{"formula": "Ti2Cu2O5", "sg": "C2/m, no. 12", "xc": "r2SCAN", "V/N [A^3/atom]": 14.6}
{"formula": "BaCs2Te2(121) slab", "sg": "Ibam, no. 72", "xc": "r2SCAN+rVV10", "surface energy γ [J/m²]": 0.25}
{"formula": "AlAgV2", "sg": "P4/nmm, no. 129", "xc": "r2SCAN", "mass per unit volume [g/cm^3]": 6.53, "cohesive energy per atom [eV/atom]": 4.15, "D(EF) [per eV per atom]": 0.14}
{"formula": "Cu3MoO6", "sg": "P-1", "xc": "r2SCAN", "calculated Eg^dir [eV]": 0.75}
{"formula": "CrB-type GaSc", "xc": "revTPSS", "net magnetic moment μ [μB per atom]": 0.00}
{"formula": "NiB2O4", "sg": "C2/c, no. 15", "case": "double counting: following, bands: pbesol, kelvin: 600", "xc": "PBEsol+DMFT at 600 K, paramagnetic", "calculated energy gap of the paramagnetic state from dynamical mean-field theory [eV]": 6.5, "DMFT long-time local moment along one axis in the paramagnetic state, maximum over sites [μB]": 1.89, "maximum DMFT instantaneous local moment √⟨m_z²⟩ [μB]": 1.92}
{"formula": "Ti3Mn3N", "sg": "Fd-3m", "xc": "r2SCAN", "largest local moment [μB]": 2.67, "saturation magnetization [T]": 0.14, "absolute DOS spin polarization at EF [%]": 40, "lowest energy among non-FM spin configurations, referenced to FM [meV per magnetic atom]": -41}
{"formula": "Ni2V3Ge", "sg": "Fd-3m, no. 227", "xc": "r2SCAN", "ΔHf [eV/atom]": -0.21}
{"formula": "monoclinic MnBiO3", "sg": "C2/c, no. 15", "xc": "r2SCAN+U", "largest local moment [μB]": 3.42, "saturation magnetization [T]": 0.75, "lowest energy among non-FM spin configurations, referenced to FM [meV per magnetic atom]": 29, "lab value": "saturation moment per atom 0.72 μB (monoclinic perovskite); MnBiO3 (monoclinic perovskite, C2): ordered moment 3.2 μB (for Mn, 20 K, neutron powder diffraction)"}
{"formula": "Ta2ZnMgLiN5", "sg": "Cc, no. 9", "xc": "r2SCAN", "mass per unit volume [g/cm^3]": 6.82, "energy relative to competing phases [meV/atom]": 48, "cohesive energy per atom [eV/atom]": 5.53}
{"formula": "rhombohedral Sb2Se3", "sg": "R-3m, no. 166", "xc": "r2SCAN+rVV10", "calculated energy gap of a single layer in vacuum [eV]": 0.78}
{"formula": "Ba2HfReN5", "sg": "I4/mmm", "xc": "r2SCAN", "net magnetic moment μ [μB per atom]": 0.00}
{"formula": "SnHgCs2Te4(110) slab", "sg": "I-42m, no. 121", "xc": "r2SCAN+rVV10", "surface energy γ [J/m²]": 0.27}
{"formula": "CaGa2WTe6", "sg": "P-1", "xc": "r2SCAN", "V/N [A^3/atom]": 33.0}
{"formula": "Pd4Ni2Sc(001) slab", "sg": "Cmmm, no. 65", "xc": "r2SCAN", "surface energy γ [J/m²]": 1.83}
{"formula": "YCu3O6", "sg": "Ia-3", "xc": "r2SCAN", "net magnetic moment μ [μB per atom]": 0.00}